## Ba2 Cu1 In1 S4 (#4)
r²SCAN results
density: 4.43 g/cm³
energy above competing phases: 46 meV/atom
cohesive energy: 4.28 eV/atom

## Cu2Ga2TaSe5 (P1)
r2SCAN+rVV10 results
density: 6.62 g/cm³
energy above competing phases: 106 meV/atom
cohesive energy: 4.15 eV/atom
states at Fermi level: 0.11 per eV per atom

## K2 P1 Zn1 (#166)
r²SCAN results
density: 1.93 g/cm³
energy above competing phases: 106 meV/atom
cohesive energy: 2.01 eV/atom

## Ag1 Cu1 F12 Rb4 Ti1 (#109)
r2SCAN+U results
theoretical band gap: 0.93 eV

## fluorite-type cobalt disilicide
GGA-PBEsol results
bulk modulus: 196 GPa
lab value: CoSi2 (Fm-3m): bulk modulus = 158 GPa (298 K, 660 A film on Si(100), from fitted C11 and C12, Brillouin scattering)

## Br3 Co1 Er3 (#214), no spin
r2SCAN+rVV10 results
volume: 25.1 Å³ per atom

## YBO3 (yttrium borate) (#221)
r²SCAN results
shear modulus: 144 GPa
Young's modulus: 366 GPa

## H8 Mn8 Sn1 Ti11 (#12)
r²SCAN results
shear modulus: 45 GPa
Young's modulus: 115 GPa